DFT results

GaP, point defect Rh_Ga, total spin moment of 1 μB in the +1 charge state and 0 μB in the 0 charge state / HISS (remark: the spin is unsure) / generalized coordinate change ΔQ, charge states +1/0: 4.15 amu^½ Å / largest shift in atomic position between the relaxed +1 and 0 charge states: 0.22 Å
argutite (GeO2), point defect Ru_Ge, total spin moment of 3 μB in the +1 charge state and 2 μB in the 0 charge state / DD-r2SCAN / generalized coordinate change ΔQ, charge states +1/0: 1.00 amu^½ Å / largest shift in atomic position between the relaxed +1 and 0 charge states: 0.05 Å
4H-SiC (space group P6_3mc), (Ti_Si + Mg_Si) complex, both on k sites of Si, spin moment 1 μB in charge state -1 and 0 μB in charge state -2 / DD-r2SCAN / generalized coordinate change ΔQ, charge states -1/-2: 0.79 amu^½ Å / largest shift in atomic position between the relaxed -1 and -2 charge states: 0.07 Å
MgO (space group Fm-3m), Os on Mg's site, net spin 2 μB at charge +2 and 1 μB at charge +1 / HISS / generalized coordinate change ΔQ, charge states +2/+1: 1.05 amu^½ Å / largest shift in atomic position between the relaxed +2 and +1 charge states: 0.10 Å
sapphire (Al2O3), point defect C_Al, total spin moment of 1 μB in the -2 charge state and 2 μB in the -3 charge state / HISS (remark: one charge is never the lowest (negative U); the spin is unsure) / generalized coordinate change ΔQ, charge states -2/-3: 2.25 amu^½ Å / largest shift in atomic position between the relaxed -2 and -3 charge states: 0.36 Å
interstitial B near the a-Al2O3/a-InGa3Zn2O8 interface, 1.4 Å into the amorphous InGa3Zn2O8 from interface 2, bonded to 4 O at charge +3, bonded to 1 Ga + 2 O at charge +1 / HSE (remark: one site in one model; one charge is only metastable; the glass itself may hold the carrier; includes a wider rearrangement of the stack; the defect moves or rebonds away from this site; not converged with the cell's size; an unsure charge correction; its depth differs with its charge; this method missed its lab check; includes rebonding) / offset ΔQ of the potential energy minima in the configuration coordinate diagram, +3/+1: 31.0 amu^½ Å
InGaZnO4 (space group P2/m), (N_O + Mg_Zn) complex, ordered cation arrangement, O site bonded to 2 Ga and 2 Zn at 2.03 Å on average, net magnetization 1 μB (q = 0), 0 μB (q = -1) / HSE (remark: the pair isn't bound at some charges) / generalized coordinate change ΔQ, charge states 0/-1: 3.08 amu^½ Å / largest shift in atomic position between the relaxed 0 and -1 charge states: 0.21 Å
Si vacancy near the interface of a HfO2/SiO2 stack on Si(110), 0.8 Å into the Si from interface 1, the upper (110) face of Si against SiO2, at a site bonded to 1 O + 3 Si / HSE (remark: one site in one model; one charge is only metastable; includes a wider rearrangement of the stack; this method missed its lab check; includes rebonding) / offset ΔQ of the potential energy minima in the configuration coordinate diagram, +2/0: 24.6 amu^½ Å
GaN, (Fe_Ga + B_Ga) complex, total spin moment of 5 μB in the 0 charge state and 4 μB in the -1 charge state / HISS / generalized coordinate change ΔQ, charge states 0/-1: 1.02 amu^½ Å / largest shift in atomic position between the relaxed 0 and -1 charge states: 0.09 Å
interstitial H near the a-Al2O3/a-Si3N4 interface, distance to interface 2 = 2.4 Å, in a-Si3N4, CN(N) = 1 at q = +1, CN(Si) = 1 at q = -1 / HSE (remark: one site in one model; not converged with the cell's size; its depth differs with its charge; this method missed its lab check; includes rebonding) / offset ΔQ of the potential energy minima in the configuration coordinate diagram, +1/-1: 9.4 amu^½ Å
V_In near the Al2O3/In-terminated InP(001) interface, IF 1, upper cation-terminated (001) InP face against Al2O3, depth 1.2 Å in InP, NN: 2 O, 2 P / HSE (remark: one site in one model; the defect moves or rebonds away from this site; includes a wider rearrangement of the stack; not converged with the cell's size; a charge may be bound only by the small cell; this method missed its lab check; includes rebonding) / offset ΔQ of the potential energy minima in the configuration coordinate diagram, +3/+1: 26.7 amu^½ Å
rutile SnO2, point defect Rh_Sn, total spin moment of 1 μB in the 0 charge state and 0 μB in the -1 charge state / HSE / generalized coordinate change ΔQ, charge states 0/-1: 0.99 amu^½ Å / largest shift in atomic position between the relaxed 0 and -1 charge states: 0.07 Å